DFT results

With r²SCAN+rVV10, we obtain for Mg(HSO$_4$)$_2$·H$_2$O (space group P2$_1$/c) a conduction-band effective mass of 0.54 m_e.
Calculations on RbBrO4 (space group Pnma) with r²SCAN yield a conduction-band effective mass of 0.84 m_e.
With r²SCAN+rVV10, we obtain for C$_{12}$H$_9$BrN$_4$O (space group P$\bar{1}$) a conduction-band effective mass of 6.00 m_e.
Calculations on K3PbMn2F9 (space group P-3m1) with r²SCAN+U yield a conduction-band effective mass of 2.00 m_e.